- freely suspended single-layer graphene, one impact of a neutral 25 eV Ar atom, incident perpendicular to a 0 K slab, targeted 0.1 Å from the middle of the widest opening between the top atoms, undeflected path passing 1.32 Å from one top C atom and 1.36 Å from another, depths positive below and negative above the uppermost host atom: r2SCAN molecular dynamics (remark: one trajectory, not a mean) projectile KE after 1.2 fs 25.02 eV, projectile KE after 7.1 fs 24.55 eV, projectile KE after 13.2 fs 21.21 eV, projectile KE after 20.4 fs 9.59 eV, projectile KE after 22.3 fs 6.49 eV, projectile KE after 48 fs 1.47 eV
- the reaction SiH2I2* → SiHI2* + H* on Si-terminated CoSi2(111) precovered with 6.3 I per nm², 1.12 nm² cell: rev-vdW-DF2 (remark: this method missed its lab check on clean surfaces' barriers; the layer has a lower arrangement that the search missed; the clean surface's value is doubtful) change in transition-state energy from the clean surface, with both energies relative to the gas 0.60 eV